{"formula": "TiCo6Si2Ge4", "sg": "P-6m2", "xc": "DFT-LDA", "remark": "doubtful: it includes the strain energy of another functional's geometry", "energy of mixing from TiCo6Ge6 and TiCo6Si6 in the P6/mmm structure [meV/atom]": -1.847}